Simulation summary

The recoil ejection of Sb from the surface of pristine GaSb(110) (single trajectory, topmost Sb bonded to 3 Ga atoms of the slab and given 7.927 eV of kinetic energy along the outward normal, 1.58 nm² supercell, T = 0 K) was studied in r2SCAN molecular dynamics, where its m(Sb) within the atomic spheres at t = 159.54 fs equals 0.95 μ_B and its m(Sb) within the atomic spheres at t = 207.54 fs equals 1.06 μ_B.

an N dangling bond (backed by two Si) with Se in place of the N near the interface of Si3N4 on the polar faces of Al0.25Ga0.75N (3.3 Å inside a-Si3N4, from interface 1, the metal face (0001) of Al0.25Ga0.75N against Si3N4) was studied in HSE06 (remark: one site in one model; a metastable level; involves a charge at which the stack's own anions bond to each other; the carrier is trapped on other atoms nearby; this method missed its lab check), where its ε(+2/+1) − E_VBM, Al0.25Ga0.75N equals 1.10 eV and its ε(+2/0) − E_VBM, Al0.25Ga0.75N equals 1.01 eV.

Within r2SCAN + T-matrix, Cl(P) in zinc-blende aluminum monophosphide (charge state +2) (remark: not checked against measurements; the defect's scattering is probably a little low; a charged defect's resonance can depend on the cell's size) is found to have a lowest resonance frequency of phonon scattering from scattering phase shifts, sharp and broad resonances alike of 2.5 THz.

A Ga atom (bonded to 4 O; 2.37 Å from the defect) at interstitial H (charge -1; as a hydroxyl; nearest metals Ga at 2.4 Å, Zn at 2.4 Å, Zn at 2.5 Å, Zn at 2.6 Å and Zn at 2.7 Å) in amorphous Ga-Zn-O with Ga:Zn = 1:2 was studied in r2SCAN (remark: such values missed their lab check; a learned potential made the glass; metals trap two of the electrons, and in HSE06 such forms are almost never as stable as charge +1), where its nuclear quadrupole coupling constant C_Q of ⁷¹Ga equals 18.3 MHz and its EFG asymmetry parameter η equals 0.57.

Within r2SCAN, the As(Ge)-S(Ge) complex in diamond-cubic germanium in Fd-3m, no. 227 (at the measured lattice, charge +1, atom: Ge with 1 S at 2.37 Å and 3 Ge at 2.43 to 2.47 Å, 2.4 Å from the defect) is found to have a Ge Bader charge q (ground state) of 0.27 e and a Ge Bader charge variation ΔQ with respect to the perfect lattice of 0.27 e.

An O atom (bonded to 3 Ga; 3.48 Å from the defect) at an O vacancy (charge +2; the missing O was bonded to 3 Ga; nearest metals Ga at 2.0 Å, Ga at 2.1 Å, Ga at 2.7 Å, Ga at 2.9 Å and Ga at 3.3 Å) in amorphous Ga-Zn-O with Ga:Zn = 5:1 was studied in r2SCAN (remark: not checked against measurements; a learned potential made the glass; includes a lasting rearrangement of the glass; without the cell's charged background, about 0.2 eV higher per unit of positive charge; with the core hole its sign may differ), where its initial-state O 1s core-level shift (CLS) from the mean O binding energy in the defect-free film equals 0.19 eV and its initial-state oxygen 1s core-electron binding energy minus that of the same atom without the defect equals -0.02 eV.

Within transition-state theory on RPBE with PBEsol's prefactor, an isolated Al adatom at the B-type step (triangular microfacet) on Ru(0001) (remark: the same calculation in r2SCAN+rVV10 missed its lab check on barriers) is found to have a jump rate per path parallel to the step at its foot, 25 °C of 5.7e+07 s⁻¹, a jump rate per path parallel to the step at its foot, 100 °C of 5.1e+08 s⁻¹, a jump rate per path parallel to the step at its foot, 250 °C of 6.2e+09 s⁻¹ and a jump rate per path parallel to the step at its foot, 400 °C of 2.5e+10 s⁻¹.

the Si-O hydrolysis step in acidic wet etching of SiO2 (modeled by the SiF3-OSi(OH)3 cluster) with aqueous H3O⁺ (1 M etchant, no further explicit water, associative path) was studied in LC-ωPBE-D3(BJ)/SMD//B3LYP-D4 (remark: this method missed its lab check; with so few waters the barrier may be far off), where its ΔG‡(25 °C, largest rise from reactants or any earlier minimum) equals 113.1 kJ mol⁻¹ and its log10 of the pseudo-first-order Eyring rate constant per bond in s⁻¹ at 25 °C and 1 mol/L etchant equals -7.0.

The reaction Si-O + NH3 → Si-NH2 + H-O of one molecule with one Si-O bond in a-Zn2SiO4 (reactant state with adjacent molecule, typical Si–O bond 1.63 Å, attacked Si with 4 O, leaving O bonded to 1 Si and 2 Zn, angles to the bond 124° and 129°) was studied in r2SCAN+rVV10 (remark: a learned potential made the glass; other bonds change too), where its Bader charge on the attacked Si atom equals 3.22 e, its Bader charge on the leaving O atom equals -1.47 e, its Bader charge q of the N from the incoming molecule equals -1.28 e and its net atomic charge of the transferred H from Bader analysis equals 0.46 e.

vacancy-mediated diffusion of substitutional Co paired with a vacancy on the Al sublattice along the Σ3 (111)[1-10] symmetric tilt boundary of CsCl-type RhAl was studied in r2SCAN (remark: not checked against measurements), where its segregation energy relative to the same defect in bulk RhAl (negative = favourable) equals -0.87 eV.

Mo(i) in cubic ordered Ga0.25Al0.75P in P-43m, no. 215 (alloy with an ordered atomic arrangement) was studied in DD-RSH-CAM (remark: a lower state may be missing; less sure for a partly filled d or f shell; this method missed its lab check), where its (+/2+) charge transition level above the VBM equals 0.70 eV, its (+/2+) charge transition level below the CBM equals 1.76 eV, its (0/+) charge transition level above the VBM equals 1.28 eV and its (0/+) charge transition level below the CBM equals 1.18 eV.

Within r2SCAN+rVV10, the band of the bend of SiH bonded to three Si (4 modes per cell) beside the reacting site before the step SiHCl3(g) → SiHCl2* + Cl* (at two neighbouring top atoms (bare Si and bare Si)) on (111)-oriented silicon with hydrogen surface termination outside the reaction site (cell area 1.2 nm²) (remark: not checked against measurements) is found to have an IR band intensity per simulation cell (electric field along the surface normal) of 0.0 km/mol.